Calculated properties

* homogeneous gas-phase protolytic reaction between MoH₂Cl₂ and H₂ producing MoH₃Cl and HCl: ωB97X-D3(BJ) interatomic distance R(Mo-H) of the newly created bond in the first product 1.68 Å, Mayer bond order of the new Mo-H bond in the first product 0.98, partial atomic charge (Hirshfeld) on Mo in product 1 0.55 e, d(H–Cl) of the new bond in the second product 1.28 Å, Mayer bond index for the H-Cl bond formed in the second product 0.99
* gas-phase protolysis MoHCp(CO)3 + N2H4 → Mo(NH2NH)Cp(CO)3 + H2: ωB97X-D3(BJ) Mo–H interatomic distance for the bond that reacts in the first reactant 1.70 Å, Mayer's bond order for the reacting molybdenum-hydrogen bond in the first-listed reactant 0.72, Hirshfeld charge of Mo in the first reactant 0.30 e, length of the reacting H–N bond in the second reactant 1.02 Å, Mayer bond order of the second reactant's reacting hydrogen–nitrogen bond 0.99
* gas-phase ligand exchange Mo((CH3)3CN)2Cl2 + Si2H6 → MoH((CH3)3CN)2Cl + SiH3SiH2Cl: ωB97X-D3(BJ) interatomic distance R(Mo-H) of the newly created bond in the first product 1.70 Å, Mayer bond order of the new Mo-H bond in the first product 0.88, partial atomic charge (Hirshfeld) on Mo in product 1 0.64 e, d(Si–Cl) of the new bond in the second product 2.06 Å, Mayer bond index for the Si-Cl bond formed in the second product 1.11, reaction-site Si charge in product 2 (Hirshfeld partitioning) 0.25 e
* the gas-phase reaction MoH2Cp2 + SiCl(OSiH3)3 → MoHCp2Cl + SiH(OSiH3)3, second reactant: a molecular model of a chloride; surface modeled: silica: ωB97X-D3(BJ) Mo–H interatomic distance for the bond that reacts in the first reactant 1.67 Å, Mayer's bond order for the reacting molybdenum-hydrogen bond in the first-listed reactant 0.84, Hirshfeld charge of Mo in the first reactant 0.35 e, length of the reacting Si–Cl bond in the second reactant 2.06 Å, Mayer bond order of the second reactant's reacting silicon–chlorine bond 1.12, Hirshfeld stockholder charge on the Si atom where the second reactant reacts 0.57 e
* reactant complex of the gas-phase protolysis MoH2Cp2 + CH3CH(CH3)OH → MoH(CH3CH(CH3)O)Cp2 + H2, singlet: ωB97X-D3(BJ) length of the Mo–H bond that is cleaved in the reaction 1.68 Å, Mo–H Mayer BO (bond cleaved in the reaction) 0.82, length of the H–O bond that is cleaved in the reaction 0.98 Å, H–O Mayer BO (bond cleaved in the reaction) 0.92, Mo-O bond distance (bond that forms during the reaction) 3.70 Å, Mayer bond order of the Mo–O bond formed in the reaction 0.00